DFT (r2SCAN) run on interstitial H near SiO2 on polar Al0.25Ga0.75N faces, 1.5 Å into the amorphous SiO2 from interface 1, the metal face, (0001), of Al0.25Ga0.75N against SiO2, bonded to 1 N at charge +1, bonded to 1 Al at charge -1, Fermi level at the VBM of Al0.25Ga0.75N, against H2 molecules (remark: one site in one model; the H stays a proton, with its electrons on the stack's own atoms; not checked against measurements) finished: formation energy (charge 0) = 1.55 eV
RPBE//rev-vdW-DF2 run on CH3C(CH2)C(CH3)CH3 adsorbed on Al/Ru-terminated RuAl(110) (remark: the same calculation in rev-vdW-DF2 missed its lab check) finished: formation energy (against CH4(g) and H2(g)) = 5.64 eV
HISS run on near-interfacial interstitial C in a stack of nitrided SiO2 on the polar faces of 4H-SiC, 0.6 Å into the amorphous SiO2 from interface 2, the C face, (000-1), of 4H-SiC against nitrided SiO2, bonded to 1 C + 3 Si at charge +2, bonded to 1 C + 2 Si at charge -4, Fermi level at the VBM of 4H-SiC, against graphite (remark: one site in one model; includes a wider rearrangement of the stack; its rebonding leaves an atom further out short of a bond; the defect moves or rebonds away from this site; not checked against measurements) finished: formation energy (charge -2) = 9.96 eV
RPBE//rev-vdW-DF2 run on CO-precovered (3.6 nm⁻²), Si-terminated CoSi2(111) with adsorbed SiH2CH3, cell cross-section 1.12 nm^2 (remark: the same calculation in rev-vdW-DF2 missed its lab check on clean surfaces) finished: formation energy (against CH4(g), SiH4(g) and H2(g)) = 0.36 eV, change in adsorption energy from the clean surface (positive if weaker) = 0.34 eV
optB88-vdW//rev-vdW-DF2 run on atomic N adsorbed on Al/Cu-terminated η2-CuAl(001) (axes b < c < a) (remark: the same calculation in rev-vdW-DF2 missed its lab check) finished: formation energy (against NH3(g) and H2(g)) = 0.23 eV
HISS run on oxygen interstitial in melt-quenched amorphous InGaZnO4 (270 K/ps), at a site where it rests at charge 0 as a peroxide ion, with O bonded to Zn at 2.01 Å, Zn at 2.05 Å, In at 2.34 Å, and O bonded to Zn at 2.06 Å, Ga at 2.14 Å, Fermi level at the conduction band minimum, against ½O2 (remark: a learned potential made the glass; not checked against measurements, and a related check on crystals missed; a single hole may be bound too weakly; one site in one model; a lower form of another sort isn't counted) finished: formation energy (charge -1) = -0.29 eV
RPBE//rev-vdW-DF2 run on CH2C(O)CHC(CH2)O_ads on rhodium (100) (remark: the same calculation in rev-vdW-DF2 missed its lab check) finished: formation energy (against CH4(g), H2O(g) and H2(g)) = 6.66 eV
hybrid DFT (HSE06) run on Ge vacancy near the interface between SiO2 and relaxed Si0.25Ge0.75(001), 3.3 Å from interface 2 into the Si0.25Ge0.75, site bonded to 3 Ge plus 1 Si, EF at Si0.25Ge0.75 valence-band top, chemical potential from Ge (remark: one site in one model; the defect moves or rebonds away from this site; its rebonding leaves an atom further out short of a bond; not converged with the cell's size; not checked against measurements) finished: formation energy (charge -4) = 5.74 eV